PBE+rVV10L run on FeNbSe4 [Cm], +1% biaxial strain in the (100) plane, other dimensions held (remark: doubtful: it includes the strain energy of another functional's geometry) finished: strain energy = -3.829 meV atom⁻¹